First-principles data

We ran PET-OMat-S (machine-learned potential) on neutral Au on the Pt site (AuPt) in PtAu (P6<sub>3</sub>/mmc, hexagonal) (48-atom cell, Pt-rich growth conditions) and found that its defect formation energy is -0.05 eV. When a neutral F vacancy (site 2 of 2) in Fr2KCdF6 (I4/m) (30-atom cell, from the pure elements) is calculated with HSE06 hybrid DFT (remark: doubtful: it includes the strain energy of another functional's geometry), the defect formation energy is -0.36 eV. We ran r2SCAN meta-GGA on a neutral vacant Mn site (VMn) in tetragonal CaMnNiP2 (I-4m2) (25-atom cell, chemical potentials of the pure elements) (remark: doubtful: it relaxed to a cell whose proportions differ from the given one's by over 8%) and found that its defect formation energy is 0.63 eV. When a neutral vacant Hf site (VHf) in HfGaS (P4/nmm, tetragonal) (24-atom cell, μ<sub>i</sub> = μ<sub>i</sub>(pure element)) is calculated with r2SCAN meta-GGA, the defect formation energy is 3.90 eV. We ran HSE06 hybrid DFT on a neutral vacant N site (VN) (next to 3 Hf and 3 Nb) in Hf<sub>3</sub>ZrNb<sub>2</sub>N<sub>6</sub> (P-6m2, hexagonal) (48-atom cell, μ<sub>i</sub> = μ<sub>i</sub>(pure element)) (remark: doubtful: it includes the strain energy of another functional's geometry) and found that its defect formation energy is 2.94 eV. We ran MACE-MPA-0 (machine-learned potential) on a neutral vacant Cd site (VCd) (site 1 of 2) in CdHg<sub>2</sub>Te<sub>3</sub> (P3m1, trigonal) (36-atom cell, μ<sub>i</sub> = μ<sub>i</sub>(pure element)) and found that its defect formation energy is 1.56 eV. We ran DFT (PBEsol) on a neutral B interstitial (B<sub>i</sub>) in WMo<sub>2</sub>C<sub>3</sub> (P-62m, hexagonal) (36-atom cell, μ<sub>i</sub> = μ<sub>i</sub>(pure element)) and found that its defect formation energy is 0.52 eV. We ran HSE06+D3(BJ) on a neutral F interstitial in TaSn2SSe5 (Cm) (27-atom cell, from the pure elements) (remark: doubtful: it includes the strain energy of another functional's geometry) and found that its defect formation energy is -1.74 eV. When a neutral As interstitial (As<sub>i</sub>) in SrSbAsO<sub>6</sub> (P312, trigonal) (27-atom cell, μ<sub>i</sub> = μ<sub>i</sub>(pure element)) is calculated with HSE06 hybrid DFT (remark: doubtful: it includes the strain energy of another functional's geometry), the defect formation energy is 4.93 eV. We ran DFT (PBEsol) on a neutral O vacancy in GdPd2O4 (I41/a) (28-atom cell, from the pure elements) and found that its defect formation energy is 2.48 eV. When a neutral Ca-on-Bi antisite in Ca2GaBi4 (I4/mmm) (28-atom cell, from the pure elements) is calculated with DFT (PBEsol) (remark: doubtful), the defect formation energy is -0.16 eV. We ran r2SCAN meta-GGA on a neutral Ta vacancy in Ta2WRu9 (P4/mmm) (48-atom cell, from the pure elements) and found that its defect formation energy is 4.61 eV.